Simulation summary

| Crystal | Space group | Case | Functional | Remark | CBM effective mass [mₑ] |
|---|---|---|---|---|---|
| FeHf2PtSb2 | I-42d, #122 | ε_biax = -1.2% in the (001) plane | r²SCAN | doubtful | 1.90 |
| monoclinic Ag2CO3 | - | - | LDA | - | 0.77 |
| Al3GaO4 | C2 | +2% biaxial strain in the (001) plane | r²SCAN | doubtful | 0.88 |
| BaO12Sr3Ti4 | Amm2, #38 | - | optB86b-vdW | - | 0.59 |
| C9Fe3O9Te2 | P-1, #2 | pressure: 1.5 GPa | rMS-RPBEl | - | 3.92 |
| GaRbTe2 | Ama2, #40 | - | HSEsol | - | 0.70 |
| CrH6Na3 | C2/m, #12 | -1.5% biaxial strain in (001), no Poisson relaxation | PBEsol | - | 0.86 |
| CdCoCsH6 | P312, #149 | pressure: 12 GPa | PBEsol | - | 0.86 |